DFT results

Compound & Symmetry & Case & Theory & Remark & Result \\
\hline
AlFe & Imma & - & PBEsol+DMFT & - & largest lasting moment of a d shell in the paramagnet 1.188 μB; largest instantaneous moment of a d shell 2.005 μB; mass enhancement of the quasiparticles 3.188 \\
Fe3CoPtNi3 & P4mm & - & GGA-PBEsol & - & density of states within about 0.4 eV of the Fermi level 1.015 states/eV per atom; spin polarisation near the Fermi level -27.30 %; largest spin moment on one atom 2.684 μB \\
GaZnTa₄C₂(112̄0) slab & P6̄m2 & slab thickness = 4.6 Å & HSE06 & - & work function 3.75 eV \\
Cs2AgPbCl6 & Fm-3m & - & rev-vdW-DF2 & doubtful: it includes the strain energy of another functional's geometry & energy of formation -1.47 eV per atom \\